Calculations on the band of the Si-H stretch of SiH bonded to three Si (the higher in wavenumber of 2 such; 3 modes per cell) at the reacting site after the step GaCl3(g) → GaCl2* + Cl* (at two bonded surface atoms (bare Si and bare Si)) on otherwise H-covered Si(110) (1.3 nm² cell) with GGA-PBEsol (remark: the product may have lower forms) yield a mean length of the bonds involved in the stretch of 1.505 Å.
With GGA-PBEsol, we obtain for the band of the C-F stretch of CF bonded to C and two F (one mode per cell) at the reacting site after the step OH* + CF3COOH → O2CCF3* + H2O on hydroxylated monoclinic HfO2(-111), with 2.3 terminal OH and 2.3 bridging OH per nm² (1.3 nm² cell) (remark: the product may have lower forms) a mean length of the bonds involved in the stretch of 1.341 Å.
With r2SCAN+rVV10, we obtain for the band of the O-H stretch of hydrogen-bonded OH bonded to Si (the higher in wavenumber of 2 such; one mode per cell) at the reacting site before the step O-Ru(C5H5)(CO)2* + H2O → O-Ru(OH)(CO)2* + CpH (earlier: RuCpEt(CO)2 binds at O-H and loses Et as C2H6) on low-cristobalite SiO₂(101) (single-silanol coverage: 4.9 nm⁻²) (slab model with a cell area of 1.6 nm²) a mean length of the bonds involved in the stretch of 0.972 Å, a longitudinal Cartesian force constant between the bonded atoms of 45.4 eV/Å² and a H···O hydrogen bond distance of 2.18 Å.
Calculations on the band of the Si-N stretch of NH2 bonded to Si (mixed with the motion of the slab's own bonds; 5 modes per cell) at the reacting site before the step N-H* + Hf(NMe2)4 → N-Hf(NMe2)3* + HNMe2 on β-Si₃N₄(0001) with 6.0 NH₂/nm² and 6.0 NH/nm² (slab model with a cell area of 1.5 nm²) with rev-vdW-DF2 yield a mean length of the bonds involved in the stretch of 1.741 Å.